Simulation summary

According to HSE12s, the (100) surface of BaPtGa (P4/nmm) (6.9 Å film) has an E_vac − EF of 2.8 eV.

According to AM05, the Al_Zn defect (site 1 of 3) in Sr₂Pd₃CuZn₄ (P4̄m2) (25% Al substitution) has a density of states within about 0.4 eV of the Fermi energy of 0.422 states/eV per atom.

At the GGA-PBEsol level, the (100) surface of Pd2Au2Bi (P4/mbm) (10.8 Å film) shows a surface formation energy of 1.2 J m-2.

At the r²SCAN level, Ti₈Ni₂CuAg (I4/mmm) shows a density of states within about 0.4 eV of the Fermi energy of 0.694 states/eV per atom, an arithmetic mean of the Voigt and Reuss shear moduli of 55.87 GPa, a Hill-averaged Young's modulus of 147.7 GPa, a ΔE_mix vs. P4/mmm Ti₄NiCu and P4/mmm Ti₄NiAg of 12.83 meV per atom, a ν (Hill average) of 0.322 and an isotropic aggregate VP of 5.921 km s⁻¹.

At the GGA-PBEsol level, the (010) surface plane of NbVO₅ (P2₁/m) (9.2 Å thick) shows a valence band maximum below the vacuum level of 6.5 eV.

At the r²SCAN level, a 2D sheet of Ti₂CF₂ (P3̄m1) (3L) shows a density of states within about 0.2 eV of the Fermi energy of 0.353 states/eV per atom.

At the PET-OMat-S (machine-learned potential) level, the (112̄0) surface plane of MnRhAs (P6₃mc) (8.1 Å thick) shows a surface formation energy of 1.1 J m-2.

At the GGA-PBEsol level, Sc3RuGa2Al3 (P-62m) shows a formation energy per atom of -0.7 eV/atom.

According to LDA, HfTaSSe3 (P3m1) has a density of states within about 0.4 eV of the Fermi energy of 0.385 states/eV per atom.

At the SevenNet-0 (machine-learned potential) level, a neutral N vacancy (site 2 of 3) in B6N3P2As (P3m1) (48-atom cell, from the pure elements) (remark: doubtful: the cell, or its vacuum, may be too small for this result) shows a formation enthalpy of 3.1 eV.

At the HSE level, YAuBi₂ (P4/mmm) shows a density of states within about 0.4 eV of the Fermi energy of 0.427 states/eV per atom.

At the r²SCAN+D3(BJ)+SOC level, the neutral Vac_Ag defect (next to 4 Ag, 4 Al and 4 Cu) in Ag₄CuAl₃ (P2/m) (32-atom supercell, referenced to the pure elements) (remark: doubtful: it includes the strain energy of another functional's geometry) shows a formation enthalpy of 1.0 eV.

According to MACE-MPA-0 (machine-learned potential), Fe₃PtNi₂ (Pmma) has an arithmetic mean of the Voigt and Reuss shear moduli of 79.41 GPa, a Hill-averaged Young's modulus of 208.4 GPa, a ν (Hill average) of 0.312, an isotropic aggregate VP of 5.197 km s⁻¹, a transverse elastic wave velocity in the polycrystal of 2.717 km s⁻¹ and a θD^el of 391.5 K.

According to GGA-PBEsol, the Au_Mg defect in MgYAl₄ (P3̄m1) (1 out of 6) has a substitution energy E_sub of -0.1 eV.

At the GGA-PBEsol level, the Cr_Al defect in AlB₂ (P6/mmm) (12.5% Cr substitution) shows a unit-cell edge length a of 2.983 Å, a c-axis lattice parameter of 3.224 Å, an average distance from the dopant site to its 12 nearest neighbors of 2.339 Å and a change in cell volume per atom of -2.108 %.

At the r²SCAN level, Ni₈Sb (I4/mmm) shows a formation energy per atom of 0.0 eV/atom.